{"formula": "amorphous Te₀.₇₄Ge₀.₂Sn₀.₀₆", "xc": "r2SCAN with HSE06's shift", "remark": "a learned potential made the glass; this method failed a lab check: Tauc gap, between like materials", "calculated Tauc band gap [eV]": 0.570}
{"formula": "amorphous Zr₀.₄₁Ta₀.₃₁Nb₀.₂₈O₂.₂₉", "xc": "r2SCAN with HSE06's shift", "remark": "a learned potential made the glass", "calculated Tauc band gap [eV]": 4.37, "refractive index at 633 nm": 2.202}
{"formula": "amorphous Si86Al14 oxynitride with 81% N", "xc": "r2SCAN with HSE06's shift", "remark": "a learned potential made the glass", "calculated Tauc band gap [eV]": 4.82, "refractive index at 633 nm": 1.952}
{"formula": "amorphous Si₀.₅₆Mg₀.₃₂Ba₀.₁₂O₁.₅₆", "xc": "r2SCAN with HSE06's shift", "remark": "a learned potential made the glass", "calculated Tauc band gap [eV]": 6.23, "refractive index at 633 nm": 1.594}
{"formula": "amorphous Si74Sr13Y13 oxide", "xc": "r2SCAN with HSE06's shift", "remark": "a learned potential made the glass", "calculated Tauc band gap [eV]": 6.69, "refractive index at 633 nm": 1.582}
{"formula": "amorphous silicon yttrium oxynitride (Si₀.₇₂Y₀.₂₈O₁.₂₈₄N₀.₃₈₄)", "xc": "r2SCAN with HSE06's shift", "remark": "a learned potential made the glass", "calculated Tauc band gap [eV]": 5.28, "refractive index at 633 nm": 1.775}
{"formula": "amorphous Al64Y24Ca12 oxynitride with 17% N", "xc": "r2SCAN with HSE06's shift", "remark": "a learned potential made the glass", "calculated Tauc band gap [eV]": 4.62, "refractive index at 633 nm": 1.838}
{"formula": "amorphous Ti55Hf45 oxide", "xc": "r2SCAN with HSE06's shift", "remark": "a learned potential made the glass", "calculated Tauc band gap [eV]": 4.17, "refractive index at 633 nm": 2.294}
{"formula": "amorphous Ta₀.₅Nb₀.₃₁Hf₀.₁₉O₂.₄₁", "xc": "r2SCAN with HSE06's shift", "remark": "a learned potential made the glass", "calculated Tauc band gap [eV]": 4.45, "refractive index at 633 nm": 2.092}
{"formula": "amorphous Ta₀.₅Ba₀.₃Al₀.₂O₁.₈₅", "xc": "r2SCAN with HSE06's shift", "remark": "a learned potential made the glass", "calculated Tauc band gap [eV]": 5.16, "refractive index at 633 nm": 1.904}
{"formula": "amorphous Y49Hf28Ta23 oxide", "xc": "r2SCAN with HSE06's shift", "remark": "a learned potential made the glass", "calculated Tauc band gap [eV]": 5.11, "refractive index at 633 nm": 2.043}
{"formula": "amorphous Ta₀.₆Hf₀.₄O₂.₃", "xc": "r2SCAN with HSE06's shift", "remark": "a learned potential made the glass", "calculated Tauc band gap [eV]": 4.65, "refractive index at 633 nm": 2.117}
{"formula": "amorphous Y₀.₅₆Si₀.₄₄O₁.₇₂", "xc": "r2SCAN with HSE06's shift", "remark": "a learned potential made the glass", "calculated Tauc band gap [eV]": 6.24, "refractive index at 633 nm": 1.794}
{"formula": "amorphous Al37Sc34Hf29 oxide", "xc": "r2SCAN with HSE06's shift", "remark": "a learned potential made the glass", "calculated Tauc band gap [eV]": 5.67, "refractive index at 633 nm": 1.958}
{"formula": "amorphous Se₀.₅₁As₀.₃₁Ga₀.₁₈", "xc": "r2SCAN with HSE06's shift", "remark": "a learned potential made the glass; this method failed a lab check: Tauc gap, between like materials", "calculated Tauc band gap [eV]": 1.46}
{"formula": "amorphous silicon strontium yttrium calcium oxynitride (Si₀.₆₃Sr₀.₂₁Y₀.₀₉Ca₀.₀₇O₁.₂₈₁N₀.₂₆₂)", "xc": "r2SCAN with HSE06's shift", "remark": "a learned potential made the glass", "calculated Tauc band gap [eV]": 5.49, "refractive index at 633 nm": 1.696}
{"formula": "amorphous Ta₀.₅₄Al₀.₃₃Hf₀.₁₃O₂.₁", "xc": "r2SCAN with HSE06's shift", "remark": "a learned potential made the glass", "calculated Tauc band gap [eV]": 4.85, "refractive index at 633 nm": 1.990}
{"formula": "amorphous silicon strontium oxynitride (Si₀.₉₁Sr₀.₀₉O₀.₄₇₂N₀.₉₅₉)", "xc": "r2SCAN with HSE06's shift", "remark": "a learned potential made the glass", "calculated Tauc band gap [eV]": 4.74, "refractive index at 633 nm": 1.881}
{"formula": "amorphous Y₀.₇₃Hf₀.₁₄Ta₀.₁₃O₁.₇", "xc": "r2SCAN with HSE06's shift", "remark": "a learned potential made the glass", "calculated Tauc band gap [eV]": 5.25, "refractive index at 633 nm": 2.009}
{"formula": "amorphous Zr₀.₈₉Y₀.₁₁O₁.₉₄", "xc": "r2SCAN with HSE06's shift", "remark": "a learned potential made the glass", "calculated Tauc band gap [eV]": 5.04, "refractive index at 633 nm": 2.191}
{"formula": "Si-Al-Ca-O-N glass (cation ratio Si:Al:Ca = 61:34:5, N/(N+O) = 0.31)", "xc": "r2SCAN with HSE06's shift", "remark": "a learned potential made the glass", "calculated Tauc band gap [eV]": 5.42, "refractive index at 633 nm": 1.725}
{"formula": "amorphous Te₀.₃₃Se₀.₂₈Ge₀.₂₅As₀.₁₄", "xc": "r2SCAN with HSE06's shift", "remark": "a learned potential made the glass; this method failed a lab check: Tauc gap, between like materials", "calculated Tauc band gap [eV]": 0.894}
{"formula": "amorphous Hf₀.₅₃Al₀.₃₇Nb₀.₁O₁.₈₆", "xc": "r2SCAN with HSE06's shift", "remark": "a learned potential made the glass", "calculated Tauc band gap [eV]": 4.47, "refractive index at 633 nm": 1.991}
{"formula": "amorphous Al39Hf33Zr28 oxide", "xc": "r2SCAN with HSE06's shift", "remark": "a learned potential made the glass", "calculated Tauc band gap [eV]": 5.41, "refractive index at 633 nm": 1.976}